Compound; System; Method; Remark; Binding energy E_b of the chlorine 2p3/2 level with respect to the vacuum level of the surface without adsorbates (calibrated to one measured line) [eV]
amorphous Al₂O₃ with 7.2 OH groups/nm²; "Cl atom (bonded to Si; Cl-Si 2.36 Å; one of 2 alike) of intact adsorbed SiMeCl3, adsorbate coverage of 0.90 per nm²"; HSE06 ΔSCF on r2SCAN+rVV10 geometries; "its lab check passed, but had no case like this; one small patch, and a learned potential made the glass; the surface is metastable, as it has a lower form; at best metastable, as a reacted form is lower; a bond of the surface opens"; 203.12